Simulation summary

Crystal & Symmetry & System & Theory & Remark & Result \\
\hline
monoclinic K$_2$Ag$_2$ZrS$_4$ & C2, monoclinic & point defect $\mathrm{V_{S}}$[0], supercell size: 36 atoms & revPBE0 & - & calculated widest gap near the Fermi level 3.541 eV; calculated gap between filled and empty levels 3.541 eV \\
hexagonal Zr$_3$CuAl$_3$Ge$_2$ & P$\bar{6}$2m, hexagonal & point defect $\mathrm{Ga_{Ge}}$, site fraction 1/6 & r2SCAN+D3(BJ)-ATM & - & density of states within about 0.4 eV of the Fermi level 0.336 states/eV per atom \\
tetragonal SrPtAuSn$_2$ & P4/nmm, tetragonal & - & TASK & doubtful & density of states within about 0.2 eV of the Fermi level 0.329 states/eV per atom \\
tetragonal CdHg$_4$S$_5$ & I$\bar{4}$, tetragonal & - & r²SCAN & - & density 6.861 g/cm³; mean distance to the nearest neighbour 2.559 Å; lattice constant a 9.370 Å; lattice constant c 5.927 Å; mean distance from S to its 4 nearest neighbours 2.566 Å \\
orthorhombic Hf$_6$CuZn$_5$ & Immm, orthorhombic & - & PBEsol & - & density of states within about 0.4 eV of the Fermi level 0.690 states/eV per atom; shear modulus (Hill average) 46.29 GPa; Young's modulus (Hill average) 124.1 GPa; Poisson's ratio (Hill average) 0.340; longitudinal speed of sound in a polycrystal 4.025 km/s; transverse speed of sound in a polycrystal 1.981 km/s \\
monoclinic CdZnO$_2$ & Cm, monoclinic & point defect $\mathrm{Cu_{Cd}}$ (site 2 of 2), dopant: Cu, 25% & rSCAN & - & net spin moment of the cell 1 μB; largest spin moment on one atom 0.640 μB \\
Hf4CoBi2 & C2/c & Ru substituting for Co, 1 in 4 & SG4 & - & density of states within about 0.4 eV of the Fermi level 0.773 states/eV per atom \\
rhombohedral ZnInAsSe & R3m, rhombohedral & (11$\bar{2}$0)-oriented surface, 16.7 Å thick film & HISS & - & ionization potential 5.80 eV \\
monoclinic Ag$_3$BiTe$_4$ & C2/m, monoclinic & point defect $\mathrm{V_{Te}}$[0] (next to 4 Ag and 2 Bi), supercell size: 24 atoms & HSE06 & - & density of states within about 0.4 eV of the Fermi level 0.304 states/eV per atom \\
orthorhombic Cu$_6$Ag$_4$ZnCd & Amm2, orthorhombic & - & MACE-MPA-0 (machine-learned potential) & - & shear modulus (Hill average) 26.55 GPa; Young's modulus (Hill average) 73.10 GPa; highest zone-centre vibration of the computed cell 187.3 cm⁻¹; Poisson's ratio (Hill average) 0.377; longitudinal speed of sound in a polycrystal 3.828 km/s; transverse speed of sound in a polycrystal 1.703 km/s \\
trigonal HfSSe & P3m1, trigonal & point defect $\mathrm{V_{Hf}}$[0] (site 5 of 5), 45-atom supercell, referenced to the pure elements & optB88-vdW & doubtful: it includes the strain energy of another functional's geometry & formation energy 7.53 eV \\
trigonal arsenic triselenide & P$\bar{3}$m1, trigonal & 2D sheet, 3-layer-thick film & HSE06+D3 & - & ionization potential 5.48 eV \\
alpha-NbPd$_3$ & - & point defect $\mathrm{Zr_{Pd}}$ (site 1 of 2), site fraction 1/27 & PBEsol & - & density of states within about 0.4 eV of the Fermi level 0.544 states/eV per atom \\
cubic CoAlSi & F$\bar{4}$3m, cubic & point defect $\mathrm{Ir_{Co}}$, site fraction 1/8 & SOGGA & - & substitution energy -0.36 eV \\
tetragonal NbRh$_4$Al$_5$ & P4/mmm, tetragonal & - & r²SCAN & - & density of states within about 0.2 eV of the Fermi level 0.290 states/eV per atom \\
orthorhombic tantalum pentoxide & Cmmm, orthorhombic & point defect $\mathrm{Mo_{Ta}}$, dopant: Mo, 12.5% & r²SCAN & - & lattice constant a 3.849 Å; lattice constant b 12.91 Å; lattice constant c 3.888 Å \\